Simulation summary

* Cu$_7$Ni$_3$ (space group R-3m): r2SCAN+rVV10 modulus of elasticity in shear 73 GPa, Young's modulus of elasticity 195 GPa
* CrThSbO6 (space group P-31c): r2SCAN+U maximum atomic magnetic moment μ$_{max}$ 2.44 μ_B, magnetization 0.00 T, energy by which FM order is favored over the best competing order -3 meV per magnetic atom
* Sc$_2$S$_5$O$_{13}$ (space group P-1): r2SCAN+rVV10 incompressibility 35 GPa
* MoRuP (space group Pnma): linear response in LDA largest Stoner product 0.72
* Ga$_2$AgAsSe$_2$ (space group Cc): r2SCAN+rVV10 mass per unit volume 5.55 g/cc, energy relative to competing phases 38 meV per atom, atomisation energy per atom 3.39 eV per atom
* (012) Zn$_5$Au$_5$Ca$_2$ surface (space group Pmmm): r2SCAN specific surface energy 0.95 J m-2
* Ag$_5$Ba (space group P6/mmm): r2SCAN+rVV10 area fraction of {0001} facets in the Wulff shape 7.5 %
* ScBiS$_3$ (space group R3c): r2SCAN+rVV10 mass per unit volume 4.91 g/cc, energy relative to competing phases 41 meV per atom, atomisation energy per atom 4.49 eV per atom
* alpha-Sn (space group Fd-3m): r2SCAN+rVV10 mass per unit volume 5.66 g/cc, atomisation energy per atom 3.47 eV per atom, DOS at the Fermi level 0.013 per eV per atom; vs experiment: density 5.77 g/cm³ (α (gray), 293 K), cohesive energy 3.12 eV per atom (α)
* Ta12Al8C3P (space group R32), no spin: r2SCAN E$_f$ -0.50 eV per atom
* TaBaO$_3$ (space group Pm-3m): r2SCAN modulus of elasticity in shear 100 GPa, Young's modulus of elasticity 256 GPa
* Hg2CdSe3 (space group Imm2): r2SCAN+rVV10 E$_f$ -0.39 eV per atom